{"compound": "Bi₆TeO₁₂", "space_group": "R3̄", "method": "G0W0 from r²SCAN", "computed Eg^G₀W₀ [eV]": 3.82}
{"compound": "AgZn2InS4", "space_group": "I-4", "method": "r2SCAN", "crystal density [g cm⁻³]": 4.58, "energy above the lowest-energy combination of other phases [meV per atom]": 13, "cohesive energy Ec [eV/atom]": 3.26}
{"compound": "Ni₂Si (dinickel silicide)", "space_group": "I4/mmm", "method": "r2SCAN", "computed band gap Eg [eV]": 0.00, "experiment": "Ni2Si (Pnma): band gap 0 eV (metallic, no gap)"}
{"compound": "Sc₂Cu₁₇", "space_group": "R3̄m", "system": "(112̄3) surface", "method": "r2SCAN", "surface energy per unit area [J m-2]": 1.63}
{"compound": "Gd₃Y₅O₁₂", "space_group": "R3̄", "method": "HSE06", "computed smallest valence-to-conduction band separation at the same k-point [eV]": 5.49}
{"compound": "Nb₆Ni₇ mu phase", "method": "r2SCAN", "remark": "the magnetic order is undecided", "maximum on-site magnetic moment [μ_B]": 0.52, "magnetization [T]": 0.00, "magnitude of the spin polarisation P at the Fermi energy [%]": 0.00, "energetic preference for ferromagnetism over the lowest-lying alternative ordering [meV per magnetic atom]": -2}
{"compound": "Ag₂SnSe₂S", "space_group": "Cmc2₁", "system": "(100) surface", "method": "DD-RSH-CAM, as a correction to r²SCAN+rVV10", "DD-RSH-CAM ionization potential [eV]": 5.96, "EA (DD-RSH-CAM) [eV]": 4.77}
{"compound": "chalcopyrite silver aluminum selenide", "method": "an optimally tuned hybrid (PBE-based)", "tuned SR EXX fraction [%]": 35.3, "spatial spread of the Wannier orbital on which the hybrid functional is tuned [Å²]": 2.39}
{"compound": "Sc₃Mg₂Tc", "space_group": "P3̄m1", "method": "r²SCAN+rVV10", "volume [Å3/atom]": 20.1}
{"compound": "ThOs₄B₄", "space_group": "P4₂/n", "system": "temperature: 300, doping: 20", "method": "r2SCAN", "complexity factor (n-type, 10²⁰ carriers/cm³, 300 K)": 4.0, "best-to-worst-axis S²σ ratio at 300 K, at the electron concentration that maximises the best-axis S²σ": 4.1, "Fermi surface complexity factor at 300 K for a hole concentration of 10²⁰ cm⁻³": 3.4, "two-signed S(300 K) [uV/K]": -14}
{"compound": "K₂CeO₃", "space_group": "C2/m", "method": "DD-r²SCANH with spin-orbit coupling", "smallest vertical gap relative to the band gap Eg, both from DD-r2SCANH [eV]": 0.02}
{"compound": "Fe₄CoAlB₂", "space_group": "I4/mcm", "method": "r2SCAN", "enthalpy of formation [eV/atom]": -0.12}